Compound & System & Method & Remark & Arrhenius activation energy of the reaction from the adsorbed state at 250 °C [eV] & log₁₀ of the Arrhenius prefactor for the surface reaction starting from the adsorbed state, in s⁻¹, at 250 °C & Common logarithm of the forward reaction rate coefficient (per second, from the adsorbed state) at 250 °C & lg of the reactive collision probability at the surface at 250 °C \\
\hline
W (110), bare & reaction HfCp(NMe2)3 → C11H22HfN3* + H* (by C-H scission; HfCp(NMe2)3 = (cyclopentadienyl)tris(dimethylamido)hafnium) at a full inhibitor layer of 1-octanethiol (bound by OctSH → C8H17S* + ½ H2; 6.1 per nm²), less one molecule per cell,, 1.48 nm² supercell, gas pressure 10 Pa & transition-state theory on r2SCAN+rVV10 & not checked against measurements; from a constrained structure, not a true saddle; with estimated vibrations & 4.61 & 8.2 & -36.2 & -50.6 \\